Calculated properties

ScCoBN (P4/nmm), Bi at the Sc position, 1/8 substitution | DFT-PBEsol | DOS near EF (about ±0.4 eV) 0.342 states/eV per atom
SrCa2Cu2 (P4/mbm), La at the Sr position, 1/6 substitution | hybrid DFT (HSE06) | DOS near EF (about ±0.4 eV) 0.586 states/eV per atom
YbRu2P2 (I4/mmm), neutral Ru on the Yb site, 25-atom supercell | hybrid DFT (HSE06) | DOS near EF (about ±0.4 eV) 0.328 states/eV per atom
Rh7In (Fm-3m), neutral In vacancy, 32-atom supercell | r2SCAN+rVV10 | DOS near EF (about ±0.4 eV) 1.094 states/eV per atom
TaWS4 (R3m) | mBEEF | DOS near EF (about ±0.4 eV) 0.338 states/eV per atom
Ti3Zn3N (Fd-3m), P at the N position, 1/4 substitution | hybrid DFT (HSE06) | DOS near EF (about ±0.4 eV) 0.508 states/eV per atom
cubic FeHfF6 | MS-PBEl | DOS near EF (about ±0.4 eV) 0.514 states/eV per atom | spin polarization near the Fermi level -100 % | maximum local spin moment 3.750 μB
Nb2Mo3S7Se3 (Cm), neutral Nb-on-Mo antisite (next to 3 S and 3 Se), 45-atom cell | rVV10 (remark: doubtful: the average over energy may be far from the value at the Fermi level itself, and can even change the other way) | DOS near EF (about ±0.4 eV) 0.403 states/eV per atom
Ti3Nb2W2N7 (P3m1) | TM | DOS near EF (about ±0.4 eV) 0.370 states/eV per atom
Ir3Si (I4/mcm) | TASK | DOS near EF (about ±0.4 eV) 0.519 states/eV per atom
La3Al4Si6 (P-3m1), neutral La vacancy (12-fold site), 52-atom supercell | hybrid DFT (HSE06) | DOS near EF (about ±0.4 eV) 0.255 states/eV per atom
TiVMoCo (P4mm) | r2SCAN+rVV10 | DOS near EF (about ±0.4 eV) 0.922 states/eV per atom
HfAgZn (P4/nmm), neutral Hf vacancy, 24-atom supercell | optPBE-vdW | DOS near EF (about ±0.4 eV) 0.542 states/eV per atom
Nb3Mo (Fm-3m), Mn substituting for Mo, 1 in 8 | AM05 | DOS near EF (about ±0.4 eV) 1.089 states/eV per atom
MgLaCuGa (F-43m), In substituting for Mg, 1 in 8 | DFT (r2SCAN) | DOS near EF (about ±0.4 eV) 0.411 states/eV per atom
Ru5Pt7 (Cm), neutral Pt vacancy (site 4 of 7), 36-atom supercell | BEEF-vdW | DOS near EF (about ±0.4 eV) 1.094 states/eV per atom